Simulation summary

- ordered In0.5Al0.5P (P-4m2, No. 115), W-for-Al substitution: r²SCAN dNN(W–P) at q = +1 2.37 angstrom, W dopant offset from the lattice site at q = +1 0.01 angstrom, dNN(W–P) at q = -1 2.34 angstrom, W dopant offset from the lattice site at q = -1 0.00 angstrom